{"formula": "In4Si3O12", "sg": "I-43d", "xc": "PBEsol", "remark": "doubtful", "direction-averaged hole mass mh (harmonic mean) [mₑ]": 5.928}
{"formula": "YSc2InN4", "sg": "I4/mmm", "xc": "PET-MAD-S 1.6 (machine-learned potential)", "G_VRH [GPa]": 122.4, "aggregate Young's modulus Y (VRH) [GPa]": 300.0, "C11 [GPa]": 330.8, "C12 [GPa]": 92.75, "C13 [GPa]": 113.3, "C33 [GPa]": 337.3}